Computed values

| crystal | system | method | remark | result |
|---|---|---|---|---|
| (100)-(2×1) Si₀.₅Ge₀.₅ with one F on each dimer atom | etch step F2(g) → F (on a further Si and a further Ge) + F (on its neighbour Ge), with the surface's Si-Ge parted (the first reaction of F2 near the Ge-Ge back bond of (*Ge)2(*SiF)GeF), in-plane supercell area: 1.22 nm2 | HSE06-D3(BJ)//r2SCAN+rVV10 | r2SCAN+rVV10 missed its lab check on barriers; another bond may react more easily; one random arrangement of the alloy | energy barrier from the adsorbed state 0.13 eV; relative energy of the transition state, with the separated reactants as zero 0.09 eV; backward reaction barrier 4.78 eV; overall barrier (largest rise from any state to a later one) 0.13 eV |
| clean Si(001)-2×1 | reaction SiH2Cl2(g) → SiHCl2* + H* (dissociative adsorption; SiHCl2 goes to the C atom and H to the Si atom) at the two atoms of one dimer (bare Si and bare C), 2.36 nm² cell | RPBE//r2SCAN+rVV10 | r2SCAN+rVV10 missed its lab check on barriers | energy barrier measured from the adsorbed state 0.06 eV; ΔE‡ measured from the infinitely separated reactants 0.37 eV; backward reaction barrier 1.98 eV; overall energy barrier (largest rise from any state to a later one) 0.37 eV |
| clean AlN (10-10) facet | reaction SiH4(g) → SiH3* + H* (dissociative adsorption; SiH3 goes to the N atom and H to the Al atom) at two bonded surface atoms (bare Al and bare N), 1.23 nm² simulation cell | HSE06-D3(BJ)//r2SCAN+rVV10 | r2SCAN+rVV10 missed its lab check on barriers | energy barrier measured from the adsorbed state -0.01 eV; ΔE‡ measured from the infinitely separated reactants -0.68 eV; backward reaction barrier 2.09 eV |
| pristine NiAl(110) | reaction aniline → NHPh* + H* (by N-H scission), 0.92 nm² periodic slab model | optB88-vdW//r2SCAN+rVV10 | r2SCAN+rVV10 missed its lab check on barriers | reaction barrier from the adsorbed state 1.07 eV; transition-state level, with the zero of energy at the separated reactants -0.01 eV |
| otherwise bare Si(001)-(2×1) with one As atom immediately beneath the site | reaction H* + H* → H2(g) (recombinative desorption) at the two atoms of one dimer (Si-H and Si-H), 2.36 nm² simulation cell | HSE06-D3(BJ)//r2SCAN+rVV10 | r2SCAN+rVV10 missed its lab check on barriers; its electronic state is in doubt | activation energy Ea 2.60 eV; reverse barrier height with respect to the products in their adsorbed state 0.56 eV |
| amorphous SiO2 | reaction Si-O + NH3 → Si-NH2 + H-O of one molecule with one Si-O bond, at the bond with the lowest transition state found | rev-vdW-DF2 on r2SCAN+rVV10 geometries | barely checked against measurements; a learned potential made the glass; probably about 0.2 eV too low, to judge by coupled cluster on molecules | transition-state energy above the molecule's lowest state beside the bond 0.52 eV |
| hydroxylated (-111) surface of monoclinic HfO₂, with 2.3 terminal OH, 2.3 bridging OH and 2.3 H₂O per nm² | etch step *Hf + *OH + HF(g) → *Hf-F + H2O(g) (HF turning OH into H2O), in-plane supercell area: 1.31 nm2 | HSE06-D3(BJ)//r2SCAN+rVV10 | not checked against measurements | energy barrier from the adsorbed state 0.16 eV; relative energy of the transition state, with the separated reactants as zero -0.62 eV; energy barrier of the back reaction from the adsorbed products 0.75 eV |
| amorphous Si₃N₄ surface with 4.3 NH₂ nm⁻² and 4.3 NH nm⁻² | reaction N-H* + Ru(EtCp)(dmpd) → N-Ru(dmpd)* + EtCpH (Ru(EtCp)(dmpd) = (2,4-dimethylpentadienyl)(ethylcyclopentadienyl)ruthenium) at a full inhibitor layer of acetylacetone (enol) (bound by Hacac + NH2* → C5H7O2* + NH3; 3.4 per nm²), less one molecule per cell,, 1.16 nm² periodic slab model | r2SCAN+rVV10 | not checked against measurements; a spectator ligand has slipped on or left its metal; crowded by its periodic images; its edge-sharing tetrahedra may be unusually reactive; one patch of a glass that a learned potential made; the slab has a lower form | reaction barrier from the adsorbed state 3.56 eV |